Relaxed structures from a DFT study of Al at the coincidence interface of Rh(111) with β-Si3N4(0001)

They can include metastable forms and reference structures, such as a clean host or a free molecule. Learned potentials proposed many of the starting structures, and made any amorphous part.

A slab (AlN96Rh125Si72), relaxed in r2SCAN with the first 67 atoms held:
294
Lattice="13.4368 0 0 -6.7184 11.6366 0 0 0 34" pbc="T T F"
N 11.208 1.063 15.329
N 2.041 1.396 15.323
N 6.912 1.42 15.329
N 4.489 4.951 15.323
N 0.187 5.293 15.323
N 8.804 5.268 15.328
N -2.246 8.872 15.328
N 6.876 9.137 15.328
N 2.033 9.157 15.329
Si 5.164 1.599 15.392
Si -1.199 2.487 15.392
Si 9.484 3.669 15.429
Si -1.53 5.523 15.445
Si 5.546 6.323 15.445
Si 2.751 7.554 15.392
Si 5.152 9.348 15.429
Si -1.201 10.26 15.429
Si -4.018 11.432 15.445
N -2.229 3.907 15.501
N 4.496 7.736 15.501
N -2.269 11.634 15.501
N 2.239 3.88 16.629
N 8.957 0.001 16.717
Si 1.521 2.249 16.732
N -0.155 2.424 16.71
N 4.697 2.535 16.71
Si 4.01 4.074 16.732
Si 1.185 5.317 16.732
N 2.175 6.682 16.71
N -4.48 7.759 16.713
Si 10.708 0.245 16.761
Si 7.87 1.396 16.761
N 9.006 2.753 16.848
Si 8.342 6.039 16.802
N 6.59 6.101 16.846
N -1.86 6.539 16.846
Si -2.683 8.087 16.802
Si 7.775 9.151 16.802
Si 1.574 9.999 16.761
N 4.597 10.22 16.848
N -0.169 10.304 16.848
N -4.733 10.638 16.846
Rh 6.217 4.757 18.527
Rh -0.51 6.887 18.527
Rh -5.709 11.633 18.527
Rh 10.272 2.327 18.563
Rh 8.904 4.658 18.646
Rh -1.767 9.263 18.646
Rh 3.595 9.336 18.563
Rh 6.298 9.356 18.646
Rh -0.433 11.614 18.563
Rh -0.466 2.344 18.696
Rh 4.921 2.306 18.696
Rh 2.261 6.99 18.696
Rh 3.647 0.03 18.823
Rh 8.957 0.001 18.842
Rh 11.728 0.05 18.779
Rh 7.529 2.376 18.779
Rh -1.799 4.586 18.823
Rh -3.114 6.835 18.813
Rh 4.869 7.025 18.823
Rh 7.474 7.038 18.813
Rh 0.896 9.214 18.779
Rh -4.362 9.404 18.813
Rh 2.267 2.317 18.878
Rh 0.871 4.637 18.878
Rh 3.578 4.686 18.878
N 4.037 0.931 6.3
N 10.713 4.313 6.262
N 4.141 8.537 6.377
Al 5.768 7.561 6.481
Si 6.226 5.256 6.593
N 1.292 1.224 6.743
N 6.812 1.745 6.731
N 5.024 4.05 6.713
N 0.035 5.33 6.727
Si 2.563 7.88 6.665
N -1.825 8.477 6.704
Si 2.701 0.23 6.82
N 11.766 0.194 6.784
Si 5.199 2.089 6.844
N 7.993 5.074 6.769
N 1.317 9.091 6.764
N 6.636 9.215 6.814
Si 9.25 3.953 6.854
Si -1.579 5.307 6.902
Si 5.092 9.946 6.933
Si -0.397 9.139 7.037
Si -0.358 1.181 7.062
N 8.919 7.792 7.918
N 8.927 0.096 7.971
Si 7.798 1.526 8.023
N 2.228 3.937 7.962
Si 1.129 5.373 7.978
N 2.277 6.783 8.034
Si -2.707 7.914 8.043
Si 7.872 9.232 8.041
N -4.456 10.654 8.034
N 9.017 2.844 8.14
Si 8.152 6.214 8.136
N 6.388 6.423 8.127
N -0.293 2.4 8.215
Si 1.489 2.392 8.159
Si 4.004 3.985 8.15
N -2.176 6.267 8.233
Si 1.503 10.164 8.206
Si 10.627 0.18 8.255
N -0.223 10.27 8.283
N 4.502 2.391 8.419
N 4.442 10.213 8.474
N 0.238 5.363 9.55
N 11.157 1.077 9.625
N 1.959 1.427 9.556
N 6.936 1.45 9.591
Si -1.272 2.501 9.64
Si 9.438 3.715 9.604
N -2.255 3.918 9.589
N 4.462 4.919 9.566
N 8.664 5.314 9.556
Si -1.522 5.517 9.636
Si 5.457 6.342 9.606
Si 2.718 7.59 9.553
N 4.46 7.761 9.592
N -2.271 8.762 9.557
N 1.99 9.198 9.582
N 6.945 9.247 9.57
Si -1.275 10.206 9.637
Si -4.005 11.461 9.582
N -2.278 11.612 9.623
Si 5.178 1.564 9.689
Si 5.173 9.342 9.721
Si 7.911 1.43 11.018
Si 1.51 2.277 11.03
N -0.246 2.464 11.04
N 8.942 2.866 11.037
N 2.23 3.879 10.985
Si 3.984 4.056 11.029
Si 1.2 5.316 10.997
Si 8.217 6.16 11.03
N 6.468 6.331 11.036
N 2.226 6.747 11.001
N 8.934 7.761 10.993
Si -2.752 7.947 11.022
Si 7.911 9.191 11.027
Si 1.495 10.026 11.044
N -4.512 10.623 11.024
N 2.226 11.631 11.003
Si 10.688 0.184 11.075
N 4.708 2.458 11.104
N -2.01 6.357 11.072
N -0.256 10.191 11.062
N 4.723 10.233 11.132
N 4.469 0.001 12.526
N 11.2 1.041 12.488
N 1.981 1.407 12.459
N 6.946 1.439 12.474
Si 5.19 1.609 12.525
Si -1.21 2.477 12.503
Si 9.444 3.698 12.502
N -2.246 3.895 12.51
N 4.487 4.912 12.463
N 0.224 5.33 12.453
N 8.707 5.296 12.462
Si -1.528 5.506 12.52
Si 5.513 6.339 12.512
Si 2.728 7.569 12.474
N 4.478 7.762 12.514
N -2.252 8.794 12.468
N 1.987 9.169 12.469
N 6.941 9.191 12.478
Si -1.219 10.217 12.518
Si -3.997 11.446 12.503
Si 5.194 9.364 12.553
Si 10.7 0.187 13.928
Si 7.925 1.424 13.915
Si 1.523 2.269 13.911
N -0.227 2.456 13.919
N 4.706 2.465 13.937
N 8.96 2.847 13.944
N 2.237 3.879 13.903
Si 3.988 4.07 13.912
Si 1.199 5.306 13.904
Si 8.254 6.144 13.925
N 2.234 6.73 13.908
N 8.955 7.755 13.931
Si -2.737 7.961 13.926
Si 7.913 9.169 13.928
Si 1.518 10.027 13.917
N -4.507 10.602 13.948
N 2.237 11.634 13.927
N 6.504 6.317 13.951
N -2.005 6.362 13.96
N -0.23 10.215 13.951
N 4.698 10.219 13.972
Rh 6.286 1.526 20.85
Rh 11.618 1.545 20.849
Rh 2.25 8.556 20.849
Rh 0.89 1.524 20.922
Rh 4.948 3.885 20.922
Rh 0.877 6.218 20.921
Rh 8.922 6.186 20.915
Rh -3.104 8.508 20.913
Rh 4.916 8.554 20.949
Rh 7.617 8.569 20.913
Rh 3.631 1.54 20.98
Rh 8.952 1.555 20.959
Rh -0.479 3.837 20.98
Rh 2.238 3.872 21.031
Rh 7.598 3.89 20.963
Rh 10.286 3.852 20.952
Rh -1.786 6.184 20.963
Rh 3.565 6.248 20.98
Rh 6.25 6.205 20.964
Rh -0.453 8.508 20.964
Rh 0.889 10.849 20.958
Rh -4.467 10.873 20.964
Rh -1.767 10.855 20.953
Rh 3.593 10.857 20.961
Rh 6.292 10.863 20.966
Rh -0.441 0.772 23.133
Rh 2.244 0.773 23.149
Rh 4.942 0.772 23.14
Rh 7.616 0.775 23.13
Rh 10.303 0.767 23.128
Rh 6.266 3.104 23.133
Rh 8.947 3.104 23.143
Rh 11.637 3.082 23.143
Rh -0.449 5.42 23.149
Rh 4.921 5.428 23.149
Rh 10.289 5.416 23.131
Rh 0.89 7.746 23.134
Rh 3.573 7.767 23.14
Rh 6.268 7.768 23.129
Rh 8.957 7.752 23.093
Rh -3.122 10.074 23.132
Rh -0.45 10.067 23.144
Rh 2.234 10.079 23.13
Rh 4.938 10.086 23.145
Rh 0.887 3.099 23.166
Rh 3.585 3.09 23.166
Rh 2.244 5.433 23.165
Rh 7.595 5.434 23.152
Rh -1.791 7.733 23.152
Rh -5.806 10.091 23.155
Rh -0.458 2.318 25.312
Rh 2.241 2.321 25.338
Rh 4.934 2.315 25.312
Rh 7.611 2.317 25.324
Rh 10.294 2.318 25.304
Rh -1.798 4.643 25.324
Rh 0.894 4.646 25.338
Rh 3.58 4.65 25.336
Rh 6.268 4.643 25.323
Rh 8.953 4.648 25.319
Rh -3.144 6.972 25.298
Rh -0.443 6.976 25.323
Rh 2.241 6.986 25.311
Rh 4.925 6.983 25.324
Rh 7.614 6.986 25.298
Rh -4.472 9.298 25.3
Rh -1.789 9.3 25.32
Rh 0.9 9.303 25.324
Rh 3.584 9.31 25.304
Rh 6.272 9.305 25.32
Rh -5.828 11.635 25.324
Rh -3.129 11.627 25.325
Rh -0.444 11.628 25.304
Rh 2.239 11.63 25.312
Rh 4.924 11.635 25.324
Rh 0.894 1.548 27.476
Rh 3.587 1.544 27.479
Rh 6.271 1.543 27.471
Rh 8.955 1.545 27.47
Rh 11.64 1.551 27.471
Rh -0.455 3.873 27.481
Rh 2.239 3.876 27.492
Rh 4.927 3.875 27.475
Rh 7.612 3.878 27.478
Rh 10.298 3.877 27.475
Rh -1.791 6.205 27.46
Rh 0.896 6.205 27.474
Rh 3.584 6.209 27.479
Rh 6.272 6.202 27.46
Rh 8.956 6.206 27.46
Rh -3.139 8.528 27.462
Rh -0.449 8.528 27.479
Rh 2.243 8.533 27.471
Rh 4.927 8.532 27.475
Rh 7.617 8.528 27.463
Rh -4.483 10.858 27.462
Rh -1.791 10.856 27.476
Rh 0.899 10.858 27.471
Rh 3.581 10.862 27.472
Rh 6.271 10.859 27.478

A slab (N96Rh125Si72), relaxed in r2SCAN with the first 67 atoms held:
293
Lattice="13.4368 0 0 -6.7184 11.6366 0 0 0 34" pbc="T T F"
N 11.208 1.063 15.329
N 2.041 1.396 15.323
N 6.912 1.42 15.329
N 4.489 4.951 15.323
N 0.187 5.293 15.323
N 8.804 5.268 15.328
N -2.246 8.872 15.328
N 6.876 9.137 15.328
N 2.033 9.157 15.329
Si 5.164 1.599 15.392
Si -1.199 2.487 15.392
Si 9.484 3.669 15.429
Si -1.53 5.523 15.445
Si 5.546 6.323 15.445
Si 2.751 7.554 15.392
Si 5.152 9.348 15.429
Si -1.201 10.26 15.429
Si -4.018 11.432 15.445
N -2.229 3.907 15.501
N 4.496 7.736 15.501
N -2.269 11.634 15.501
N 2.239 3.88 16.629
N 8.957 0.001 16.717
Si 1.521 2.249 16.732
N -0.155 2.424 16.71
N 4.697 2.535 16.71
Si 4.01 4.074 16.732
Si 1.185 5.317 16.732
N 2.175 6.682 16.71
N -4.48 7.759 16.713
Si 10.708 0.245 16.761
Si 7.87 1.396 16.761
N 9.006 2.753 16.848
Si 8.342 6.039 16.802
N 6.59 6.101 16.846
N -1.86 6.539 16.846
Si -2.683 8.087 16.802
Si 7.775 9.151 16.802
Si 1.574 9.999 16.761
N 4.597 10.22 16.848
N -0.169 10.304 16.848
N -4.733 10.638 16.846
Rh 6.217 4.757 18.527
Rh -0.51 6.887 18.527
Rh -5.709 11.633 18.527
Rh 10.272 2.327 18.563
Rh 8.904 4.658 18.646
Rh -1.767 9.263 18.646
Rh 3.595 9.336 18.563
Rh 6.298 9.356 18.646
Rh -0.433 11.614 18.563
Rh -0.466 2.344 18.696
Rh 4.921 2.306 18.696
Rh 2.261 6.99 18.696
Rh 3.647 0.03 18.823
Rh 8.957 0.001 18.842
Rh 11.728 0.05 18.779
Rh 7.529 2.376 18.779
Rh -1.799 4.586 18.823
Rh -3.114 6.835 18.813
Rh 4.869 7.025 18.823
Rh 7.474 7.038 18.813
Rh 0.896 9.214 18.779
Rh -4.362 9.404 18.813
Rh 2.267 2.317 18.878
Rh 0.871 4.637 18.878
Rh 3.578 4.686 18.878
N 3.996 0.529 6.256
N 10.711 4.419 6.258
N 3.991 8.3 6.256
N 11.623 0.711 6.715
N 6.781 1.486 6.732
N 4.902 4.602 6.718
N 0.059 5.369 6.735
N -1.819 8.475 6.722
N 6.78 9.242 6.74
Si 2.552 0.136 6.849
N 1.295 1.281 6.771
Si 9.267 4.021 6.848
N 8.01 5.165 6.776
Si 2.547 7.9 6.842
N 1.289 9.043 6.77
Si 5.166 1.487 6.9
Si -1.555 5.371 6.907
Si 5.165 9.248 6.907
Si -0.397 1.377 7.059
Si 6.319 5.263 7.067
Si -0.402 9.14 7.065
N 8.987 0.076 7.973
Si 7.845 1.468 8.011
N 2.268 3.955 7.976
Si 1.124 5.347 8.012
N -4.45 7.833 7.983
Si 7.844 9.224 8.018
Si 10.758 0.179 8.069
N 8.952 2.888 8.097
Si 4.039 4.061 8.069
N 2.233 6.767 8.091
Si -2.68 7.939 8.077
N -4.485 10.644 8.101
Si 1.541 2.414 8.2
Si 8.259 6.294 8.208
Si 1.539 10.174 8.201
N 4.571 2.408 8.253
N -0.193 2.522 8.286
N -2.149 6.287 8.266
N 6.527 6.401 8.3
N 4.572 10.165 8.264
N -0.194 10.28 8.296
N 4.466 0.013 9.591
N 11.199 1.03 9.579
N 2.021 1.445 9.586
N 6.954 1.467 9.575
Si 5.195 1.617 9.639
Si -1.248 2.476 9.635
Si 9.449 3.707 9.595
N 11.185 3.892 9.591
N 4.482 4.91 9.581
N 0.233 5.346 9.577
N 8.74 5.324 9.593
Si 5.472 6.355 9.65
Si 2.731 7.586 9.585
N 4.467 7.771 9.592
N -2.238 8.789 9.587
N 2.021 9.204 9.585
N 6.953 9.224 9.583
Si 5.196 9.373 9.65
Si -1.248 10.235 9.646
Si -3.989 11.463 9.598
Si -1.524 5.496 9.652
N 8.95 0.006 11.007
Si 10.701 0.192 11.021
Si 7.919 1.432 11.01
Si 1.517 2.28 11.041
N 8.947 2.865 11.034
N 2.232 3.885 11.011
Si 3.984 4.073 11.022
Si 1.198 5.311 11.011
Si 8.237 6.159 11.05
N 2.228 6.744 11.021
N 8.951 7.763 11.018
Si -2.736 7.952 11.03
Si 7.917 9.189 11.018
Si 1.516 10.04 11.041
N -4.492 10.621 11.038
N -0.237 2.452 11.06
N 4.717 2.474 11.069
N 6.484 6.331 11.078
N -2.003 6.354 11.087
N -0.237 10.211 11.074
N 4.716 10.231 11.084
N 4.475 0.005 12.521
N 11.2 1.033 12.473
N 1.992 1.41 12.473
N 6.947 1.448 12.467
Si 5.192 1.615 12.5
Si -1.208 2.465 12.501
Si 9.453 3.694 12.499
N -2.24 3.89 12.521
N 4.488 4.914 12.473
N 0.224 5.331 12.468
N 8.717 5.292 12.481
Si -1.527 5.502 12.526
Si 5.518 6.341 12.527
Si 2.733 7.573 12.481
N 4.481 7.763 12.521
N -2.237 8.796 12.481
N 1.994 9.173 12.473
N 6.943 9.202 12.476
Si 5.192 9.372 12.518
Si -1.209 10.223 12.519
Si -3.991 11.447 12.507
N 8.955 0 13.935
Si 10.704 0.186 13.91
Si 7.924 1.426 13.907
Si 1.521 2.269 13.911
N -0.228 2.452 13.928
N 4.709 2.462 13.93
N 8.962 2.846 13.948
N 2.237 3.879 13.921
Si 3.99 4.067 13.908
Si 1.202 5.308 13.905
Si 8.256 6.146 13.927
N 2.236 6.732 13.916
N 8.955 7.758 13.943
Si -2.735 7.961 13.924
Si 7.91 9.174 13.92
Si 1.521 10.032 13.914
N 6.508 6.319 13.968
N -2.007 6.362 13.97
N -0.226 10.22 13.96
N 4.699 10.217 13.962
N -4.502 10.602 13.957
Rh 11.618 1.544 20.849
Rh 2.249 8.556 20.85
Rh 0.89 1.524 20.922
Rh 6.286 1.527 20.851
Rh 4.947 3.885 20.922
Rh 0.877 6.217 20.921
Rh 8.921 6.185 20.914
Rh -3.104 8.508 20.913
Rh 4.916 8.554 20.949
Rh 7.617 8.569 20.913
Rh 3.631 1.54 20.979
Rh 8.952 1.556 20.958
Rh -0.479 3.837 20.98
Rh 2.238 3.872 21.032
Rh 7.598 3.891 20.963
Rh 10.287 3.852 20.952
Rh -1.786 6.184 20.962
Rh 3.564 6.249 20.979
Rh 6.25 6.205 20.963
Rh -0.454 8.508 20.964
Rh 0.889 10.849 20.957
Rh -4.467 10.873 20.963
Rh -1.767 10.855 20.953
Rh 3.593 10.857 20.961
Rh 6.292 10.863 20.966
Rh -0.441 0.772 23.133
Rh 2.244 0.773 23.149
Rh 4.942 0.772 23.14
Rh 7.616 0.775 23.129
Rh 10.303 0.767 23.128
Rh 6.266 3.104 23.134
Rh 8.947 3.104 23.144
Rh 11.637 3.083 23.143
Rh -0.449 5.42 23.149
Rh 4.921 5.428 23.148
Rh 10.289 5.416 23.131
Rh 0.89 7.746 23.134
Rh 3.574 7.767 23.14
Rh 6.268 7.768 23.129
Rh 8.957 7.752 23.093
Rh -3.122 10.074 23.131
Rh -0.45 10.068 23.144
Rh 2.234 10.079 23.129
Rh 4.938 10.086 23.145
Rh 0.886 3.099 23.166
Rh 3.585 3.09 23.167
Rh 2.244 5.433 23.165
Rh 7.595 5.434 23.152
Rh -1.791 7.733 23.152
Rh -5.806 10.091 23.155
Rh -0.458 2.318 25.312
Rh 2.241 2.321 25.339
Rh 4.934 2.316 25.312
Rh 7.611 2.316 25.324
Rh 10.294 2.318 25.305
Rh -1.798 4.644 25.324
Rh 0.894 4.646 25.338
Rh 3.58 4.65 25.337
Rh 6.268 4.643 25.323
Rh 8.953 4.648 25.319
Rh -3.144 6.972 25.298
Rh -0.443 6.977 25.323
Rh 2.241 6.987 25.311
Rh 4.925 6.983 25.324
Rh 7.614 6.986 25.297
Rh -4.472 9.298 25.3
Rh -1.79 9.3 25.32
Rh 0.9 9.304 25.324
Rh 3.584 9.31 25.304
Rh 6.272 9.305 25.32
Rh -5.828 11.635 25.324
Rh -3.129 11.627 25.324
Rh -0.444 11.628 25.304
Rh 2.239 11.63 25.312
Rh 4.924 11.635 25.324
Rh 0.895 1.548 27.476
Rh 3.587 1.544 27.479
Rh 6.271 1.544 27.472
Rh 8.954 1.545 27.47
Rh 11.64 1.551 27.471
Rh -0.455 3.874 27.481
Rh 2.239 3.876 27.492
Rh 4.926 3.875 27.475
Rh 7.612 3.878 27.478
Rh 10.298 3.877 27.475
Rh -1.791 6.205 27.46
Rh 0.896 6.205 27.474
Rh 3.584 6.209 27.479
Rh 6.272 6.202 27.46
Rh 8.956 6.206 27.46
Rh -3.139 8.528 27.462
Rh -0.449 8.528 27.479
Rh 2.243 8.533 27.471
Rh 4.927 8.532 27.475
Rh 7.617 8.529 27.463
Rh -4.483 10.858 27.462
Rh -1.791 10.856 27.476
Rh 0.899 10.858 27.471
Rh 3.581 10.862 27.472
Rh 6.271 10.859 27.478

A slab (AlN96Rh125Si72, net moment 1 μB), relaxed in r2SCAN with the first 67 atoms held:
294
Lattice="13.4368 0 0 -6.7184 11.6366 0 0 0 34" pbc="T T F"
N 11.208 1.063 15.329
N 2.041 1.396 15.323
N 6.912 1.42 15.329
N 4.489 4.951 15.323
N 0.187 5.293 15.323
N 8.804 5.268 15.328
N -2.246 8.872 15.328
N 6.876 9.137 15.328
N 2.033 9.157 15.329
Si 5.164 1.599 15.392
Si -1.199 2.487 15.392
Si 9.484 3.669 15.429
Si -1.53 5.523 15.445
Si 5.546 6.323 15.445
Si 2.751 7.554 15.392
Si 5.152 9.348 15.429
Si -1.201 10.26 15.429
Si -4.018 11.432 15.445
N -2.229 3.907 15.501
N 4.496 7.736 15.501
N -2.269 11.634 15.501
N 2.239 3.88 16.629
N 8.957 0.001 16.717
Si 1.521 2.249 16.732
N -0.155 2.424 16.71
N 4.697 2.535 16.71
Si 4.01 4.074 16.732
Si 1.185 5.317 16.732
N 2.175 6.682 16.71
N -4.48 7.759 16.713
Si 10.708 0.245 16.761
Si 7.87 1.396 16.761
N 9.006 2.753 16.848
Si 8.342 6.039 16.802
N 6.59 6.101 16.846
N -1.86 6.539 16.846
Si -2.683 8.087 16.802
Si 7.775 9.151 16.802
Si 1.574 9.999 16.761
N 4.597 10.22 16.848
N -0.169 10.304 16.848
N -4.733 10.638 16.846
Rh 6.217 4.757 18.527
Rh -0.51 6.887 18.527
Rh -5.709 11.633 18.527
Rh 10.272 2.327 18.563
Rh 8.904 4.658 18.646
Rh -1.767 9.263 18.646
Rh 3.595 9.336 18.563
Rh 6.298 9.356 18.646
Rh -0.433 11.614 18.563
Rh -0.466 2.344 18.696
Rh 4.921 2.306 18.696
Rh 2.261 6.99 18.696
Rh 3.647 0.03 18.823
Rh 8.957 0.001 18.842
Rh 11.728 0.05 18.779
Rh 7.529 2.376 18.779
Rh -1.799 4.586 18.823
Rh -3.114 6.835 18.813
Rh 4.869 7.025 18.823
Rh 7.474 7.038 18.813
Rh 0.896 9.214 18.779
Rh -4.362 9.404 18.813
Rh 2.267 2.317 18.878
Rh 0.871 4.637 18.878
Rh 3.578 4.686 18.878
N 4.034 0.939 6.31
N 10.708 4.309 6.268
Al 5.757 7.574 6.443
N 4.147 8.549 6.358
Si 6.222 5.266 6.601
Si 2.544 7.829 6.566
N 1.288 1.223 6.745
N 6.812 1.747 6.736
N 5.024 4.053 6.719
N 0.031 5.311 6.737
N -1.822 8.481 6.709
Si 2.698 0.231 6.822
N 11.761 0.193 6.788
Si 5.201 2.096 6.847
N 7.99 5.075 6.771
N 1.322 9.09 6.768
N 6.638 9.217 6.816
Si 9.243 3.952 6.855
Si -1.58 5.301 6.904
Si 5.078 9.928 6.933
Si -0.387 9.139 7.032
Si -0.363 1.177 7.063
N 8.92 7.793 7.924
N 8.927 0.094 7.978
Si 7.801 1.52 8.024
N 2.228 3.935 7.968
Si 1.138 5.384 7.977
N 2.274 6.786 8.034
Si -2.705 7.914 8.04
Si 7.869 9.23 8.037
N -4.455 10.654 8.038
N 9.014 2.844 8.145
Si 8.15 6.216 8.136
N 6.389 6.418 8.133
N -0.295 2.396 8.219
Si 1.486 2.393 8.156
Si 4.001 3.987 8.152
N -2.177 6.265 8.236
Si 1.507 10.151 8.194
Si 10.627 0.178 8.253
N -0.221 10.27 8.285
N 4.504 2.394 8.425
N 4.442 10.214 8.481
Si 2.711 7.588 9.533
N 11.154 1.078 9.628
N 1.959 1.428 9.558
N 6.936 1.449 9.596
Si -1.274 2.5 9.639
Si 9.438 3.716 9.604
N -2.255 3.917 9.598
N 4.461 4.919 9.572
N 8.665 5.315 9.56
N 0.237 5.361 9.555
Si -1.52 5.516 9.634
Si 5.454 6.345 9.603
N 4.458 7.76 9.601
N -2.271 8.762 9.56
N 1.992 9.2 9.585
N 6.944 9.245 9.574
Si -1.272 10.206 9.633
Si -4.004 11.461 9.58
N -2.278 11.612 9.632
Si 5.179 1.563 9.69
Si 5.17 9.339 9.719
Si 7.912 1.429 11.017
Si 1.51 2.278 11.026
N -0.247 2.463 11.043
N 8.942 2.866 11.042
N 2.229 3.88 10.996
Si 3.984 4.057 11.026
Si 1.201 5.32 10.994
Si 8.216 6.16 11.028
N 6.467 6.331 11.04
N 2.226 6.75 11.001
N 8.934 7.761 11.003
Si -2.752 7.947 11.019
Si 7.911 9.191 11.024
Si 1.496 10.025 11.037
N -4.512 10.623 11.029
N 2.227 11.632 11.015
Si 10.688 0.183 11.072
N 4.708 2.458 11.109
N -2.01 6.357 11.076
N -0.256 10.192 11.066
N 4.724 10.233 11.137
N 4.469 0.001 12.536
N 11.2 1.041 12.491
N 1.981 1.407 12.462
N 6.946 1.439 12.478
Si 5.19 1.609 12.524
Si -1.211 2.476 12.501
Si 9.445 3.698 12.501
N -2.246 3.895 12.52
N 4.487 4.912 12.467
N 0.224 5.33 12.457
N 8.707 5.296 12.466
Si -1.527 5.505 12.518
Si 5.512 6.34 12.51
Si 2.727 7.569 12.467
N 4.478 7.762 12.525
N -2.252 8.794 12.472
N 1.987 9.17 12.472
N 6.942 9.191 12.482
Si -1.218 10.217 12.515
Si -3.997 11.446 12.501
Si 5.193 9.364 12.551
Si 10.701 0.186 13.923
Si 7.926 1.424 13.912
Si 1.522 2.269 13.907
N -0.228 2.456 13.924
N 4.706 2.464 13.942
N 8.961 2.848 13.95
N 2.237 3.88 13.915
Si 3.989 4.069 13.908
Si 1.2 5.309 13.899
Si 8.252 6.145 13.921
N 2.235 6.732 13.911
N 8.955 7.755 13.942
Si -2.736 7.96 13.921
Si 7.914 9.17 13.924
Si 1.517 10.027 13.912
N 2.237 11.634 13.938
N 6.504 6.317 13.956
N -2.005 6.362 13.965
N -0.23 10.215 13.956
N 4.698 10.219 13.977
N -4.507 10.603 13.954
Rh 11.618 1.544 20.849
Rh 2.249 8.556 20.85
Rh 0.89 1.524 20.922
Rh 6.286 1.527 20.851
Rh 4.947 3.885 20.922
Rh 0.877 6.217 20.921
Rh 8.921 6.185 20.914
Rh -3.104 8.508 20.913
Rh 4.916 8.554 20.949
Rh 7.617 8.569 20.913
Rh 3.631 1.54 20.979
Rh 8.952 1.556 20.958
Rh -0.479 3.837 20.98
Rh 2.238 3.872 21.032
Rh 7.598 3.891 20.963
Rh 10.287 3.852 20.952
Rh -1.786 6.184 20.962
Rh 3.565 6.249 20.979
Rh 6.25 6.205 20.964
Rh -0.454 8.508 20.964
Rh 0.889 10.849 20.958
Rh -4.467 10.873 20.963
Rh -1.767 10.855 20.953
Rh 3.593 10.857 20.961
Rh 6.292 10.863 20.966
Rh -0.441 0.772 23.133
Rh 2.244 0.773 23.149
Rh 4.942 0.772 23.14
Rh 7.616 0.775 23.129
Rh 10.303 0.767 23.128
Rh 6.266 3.104 23.134
Rh 8.947 3.104 23.144
Rh 11.637 3.083 23.143
Rh -0.449 5.42 23.149
Rh 4.921 5.428 23.148
Rh 10.289 5.416 23.131
Rh 0.89 7.746 23.134
Rh 3.574 7.767 23.14
Rh 6.268 7.768 23.129
Rh 8.957 7.752 23.093
Rh -3.122 10.074 23.131
Rh -0.45 10.068 23.144
Rh 2.234 10.079 23.129
Rh 4.938 10.086 23.145
Rh 0.886 3.099 23.166
Rh 3.585 3.09 23.167
Rh 2.244 5.433 23.165
Rh 7.595 5.434 23.152
Rh -1.791 7.733 23.152
Rh -5.806 10.091 23.155
Rh -0.458 2.318 25.312
Rh 2.241 2.321 25.339
Rh 4.934 2.316 25.312
Rh 7.611 2.316 25.324
Rh 10.294 2.318 25.305
Rh -1.798 4.644 25.324
Rh 0.894 4.646 25.338
Rh 3.58 4.65 25.337
Rh 6.268 4.643 25.323
Rh 8.953 4.648 25.319
Rh -3.144 6.972 25.298
Rh -0.443 6.977 25.323
Rh 2.241 6.987 25.311
Rh 4.925 6.983 25.324
Rh 7.614 6.986 25.297
Rh -4.472 9.298 25.3
Rh -1.789 9.3 25.32
Rh 0.9 9.304 25.324
Rh 3.584 9.31 25.304
Rh 6.272 9.305 25.32
Rh -5.828 11.635 25.324
Rh -3.129 11.627 25.324
Rh -0.444 11.628 25.304
Rh 2.239 11.63 25.312
Rh 4.924 11.635 25.324
Rh 0.895 1.548 27.476
Rh 3.587 1.544 27.479
Rh 6.271 1.544 27.472
Rh 8.954 1.545 27.47
Rh 11.64 1.551 27.471
Rh -0.455 3.874 27.481
Rh 2.239 3.876 27.492
Rh 4.926 3.875 27.475
Rh 7.612 3.878 27.478
Rh 10.298 3.877 27.475
Rh -1.791 6.205 27.46
Rh 0.896 6.205 27.474
Rh 3.584 6.209 27.479
Rh 6.272 6.202 27.46
Rh 8.956 6.206 27.46
Rh -3.139 8.528 27.462
Rh -0.449 8.528 27.479
Rh 2.243 8.533 27.471
Rh 4.927 8.532 27.475
Rh 7.617 8.529 27.463
Rh -4.483 10.858 27.462
Rh -1.791 10.856 27.476
Rh 0.899 10.858 27.471
Rh 3.581 10.862 27.472
Rh 6.271 10.859 27.478
